Computed values

1. MgCuP (P63mc), (10-10) surface, 10.2 Å film: LDA work function Φ 4.62 eV
2. HfVO4 (C2/m), (100) surface, 18.1 Å film: HSE06 calculated band gap 3.00 eV
3. In4PAsSb2 (P3m1, trigonal), Se on the As site (Se_As), 1 of 4 replaced: LDA calculated HOMO-LUMO energy gap ΔEHL 0.000 eV
4. Na3Ba3PBi2 (P31m): r2SCAN+rVV10 calculated maximum gap around the Fermi energy 0.846 eV, calculated HOMO-LUMO energy gap ΔEHL 0.846 eV
5. HfW3N2 (P4mm), Bi substituting for W (site 3 of 3), 4.17% Bi: PBEsol D(E) averaged from about 0.4 eV below to about 0.4 eV above EF 0.321 states/eV per atom
6. InAs (indium monoarsenide), Mn on the In site (Mn_In), 25% Mn doping: PBE0-1/3 calculated maximum gap around the Fermi energy 0.675 eV, calculated HOMO-LUMO energy gap ΔEHL 0.000 eV, total spin moment per cell 4 Bohr magnetons, largest local magnetic moment (spin contribution) 4.318 Bohr magnetons [measured: undoped InAs (sphalerite, F-43m): band gap = 0.36 eV (at Γ)]
7. MgPb2SnSe4 (C2/m, monoclinic), (0 1 0) slab, t_film = 6.3 Å: r2SCAN avg. NN distance rNN 2.725 Å, slab thickness between the outermost nuclei 4.330 Å, minimum atomic pair distance r_min 2.492 Å
8. Sr2MgIn7 (P-4m2): PBEsol D(E) averaged from about 0.4 eV below to about 0.4 eV above EF 0.303 states/eV per atom
9. FeCo5 (P4/mmm), (110) surface, 10.4 Å film: HSE06 (remark: doubtful: it includes the strain energy of another functional's geometry) surface energy σ 1.72 J/m2
10. Y5InTe4 (I4/m, tetragonal): HISS calculated band gap 0.00 eV
11. SrZnBiH (P3m1), (11-20) surface, 11.2 Å film: r2SCAN ionization potential (IP) 4.36 eV
12. Fe2CoGe (F-43m), (110) surface, 6.0 Å film: r2SCAN+rVV10 magnetic moment per atom 1.71 μ_B/atom
13. RuIr (Pmma), (001) surface, 18.8 Å film: HISS work function Φ 5.33 eV
14. Y3AgAl3Ge2 (P-62m, hexagonal), (10-10) slab, t_film = 18.1 Å: r2SCAN D(E) averaged from about 0.2 eV below to about 0.2 eV above EF 0.407 states/eV per atom
15. TiNiGe, (110) film, thickness: approx. 8 Å, indexing: ordered cell, substitution: Sn for outermost Ge: optB88-vdW calculated band gap 0.00 eV
16. MnFeGa (I4mm, tetragonal), (1 1 0) slab, t_film = 9.2 Å: PBEsol (remark: doubtful) D(E) averaged from about 0.2 eV below to about 0.2 eV above EF 0.830 states/eV per atom, near-EF spin polarization 8.19 %
17. MgTi2Pd4Zn (R-3m, rhombohedral): PBEsol D(E) averaged from about 0.4 eV below to about 0.4 eV above EF 0.829 states/eV per atom
18. In4P2AsSb (I-4, tetragonal), Ge on the As site (Ge_As), 1 of 5 replaced: PET-OMat-S (machine-learned potential) substitutional energy 0.99 eV
19. Ca4TiN4 (P-1): B1WC calculated maximum gap around the Fermi energy 2.535 eV, calculated HOMO-LUMO energy gap ΔEHL 2.535 eV
20. GaAl3P3As, (11-20) film, about 10 Å thick (on the ordered crystal's own axes): optPBE-vdW CBM depth below vacuum 4.08 eV
21. ordered Sn0.25Ge0.75 (R3m, rhombohedral), (11-20) slab, 6.3-Å-thick slab passivated with hydrogen: PBEsol CBM depth below vacuum 3.62 eV
22. Zr4NiGe (I422, tetragonal), (1 0 0) slab, t_film = 9.7 Å: HSEsol work function Φ 2.98 eV
23. Cu2ZnSnO4 (C2/m, monoclinic), neutral Zn vacancy defect (Vac_Zn), cell size N_atoms = 32: r2SCAN average outward movement of the atoms coordinating the defect site 0.180 Å, maximum atomic displacement in the host lattice 0.210 Å
24. Sc6Ge2N (Fm-3m, cubic): HSE06 D(E) averaged from about 0.4 eV below to about 0.4 eV above EF 0.765 states/eV per atom